AlSc₃O₆ in R3, -1.5% [0001] uniaxial strain; GGA-PBE; atomic volume 10.9 A^3/atom
AlGa₃N₂P₂ in P3m1, (0001) biaxial strain, ε = +0.8%; PET-OMat-S (machine-learned potential); atomic volume 16.2 A^3/atom
Mn₂InB₂ in Cmmm, cell parameters taken from Mn₂AlB₂; GGA-PBEsol; near-Fermi-level density of states (DOS, window half-width ≈ 0.2 eV) 0.711 states/eV per atom
YSc₄N₅ in C2/m; PET-OMat-S (machine-learned potential); polycrystalline shear modulus in the Voigt-Reuss-Hill approximation 139.1 GPa; Young's modulus (Voigt–Reuss–Hill average) 332.4 GPa; ν_VRH 0.195; longitudinal sound speed in the polycrystalline material 8.921 km/s; shear sound speed (polycrystalline) 5.489 km/s; elastic Debye temperature θD 783.6 K